DFT results

Formula; Functional; Remark; Result
step in which adsorbed Ti(NH2)Cl2 and adsorbed H react to give adsorbed Ti(NH2)Cl and adsorbed HCl on N/Ti-terminated TiN(100); RPBE//rev-vdW-DF2; "only an estimate, as no saddle converged; a reactant or product has no intact minimum"; activation energy relative to the separately adsorbed reactants 1.93 eV
the gas-phase reaction SiHMe(OEt)2 + HF → SiHMeF(OEt) + EtOH; PBE0-D3(BJ); not checked against measurements; "enthalpy of reaction at 298 K -39.7 kJ mol⁻¹; ΔS_rxn at 298 K and 1 bar 32 J/(mol K)"